Y3Pd4Ga2 (C2/m) by r2SCAN -> Vzz(Ga) 8.14 ×10²¹ V/m², electric field gradient asymmetry η at the gallium nucleus 0.29, magnitude of e²qQ/h at the Ga site 33.7 MHz, highest-frequency Ga NQR line 17.1 MHz
NiBa2Po3O12 (R-3m, No. 166) by r2SCAN -> Vzz(Ba) -1.21 ×10²¹ V/m², electric field gradient asymmetry η at the barium nucleus 0.73, magnitude of e²qQ/h at the Ba site 6.92 MHz, highest-frequency Ba NQR line 3.75 MHz, Vzz(Ni) -2.10 ×10²¹ V/m², electric field gradient asymmetry η at the nickel nucleus 0.39
SrRh2Ga3 (P6/mmm) by r2SCAN -> Vzz(Ga) -11.4 ×10²¹ V/m², electric field gradient asymmetry η at the gallium nucleus 0.92, magnitude of e²qQ/h at the Ga site 47.0 MHz, highest-frequency Ga NQR line 26.6 MHz
PaNiHgSe3 (P-1, No. 2) by r²SCAN+rVV10 -> Vzz(Ni) 4.24 ×10²¹ V/m², electric field gradient asymmetry η at the nickel nucleus 0.62, magnitude of e²qQ/h at the Ni site 16.6 MHz, highest-frequency Ni NQR line 8.84 MHz
VMgCsBr6 (C2, No. 5) by r²SCAN+U+rVV10 -> Vzz(Cs) -6.83 ×10²¹ V/m², electric field gradient asymmetry η at the cesium nucleus 0.03, magnitude of e²qQ/h at the Cs site 0.567 MHz, highest-frequency Cs NQR line 0.121 MHz, Vzz(Mg) 0.138 ×10²¹ V/m², electric field gradient asymmetry η at the magnesium nucleus 0.57
Ni3S2 (R32) by r2SCAN -> Vzz(Ni) -2.19 ×10²¹ V/m², electric field gradient asymmetry η at the nickel nucleus 0.87, magnitude of e²qQ/h at the Ni site 8.57 MHz, highest-frequency Ni NQR line 4.79 MHz, Vzz(S) 0.99 ×10²¹ V/m², electric field gradient asymmetry η at the sulfur nucleus 0.00
YSc2Au (Cmcm) by r2SCAN -> Vzz(Y) -3.07 ×10²¹ V/m², electric field gradient asymmetry η at the yttrium nucleus 0.88, Vzz(Sc) -0.90 ×10²¹ V/m², electric field gradient asymmetry η at the scandium nucleus 0.92, magnitude of e²qQ/h at the Sc site 4.79 MHz, highest-frequency Sc NQR line 0.932 MHz
CuNbO3 (P21/c) by r2SCAN -> Vzz(Cu) 6.50 ×10²¹ V/m², electric field gradient asymmetry η at the copper nucleus 0.13, magnitude of e²qQ/h at the Cu site 34.6 MHz, highest-frequency Cu NQR line 17.4 MHz, Vzz(Nb) 5.03 ×10²¹ V/m², electric field gradient asymmetry η at the niobium nucleus 0.86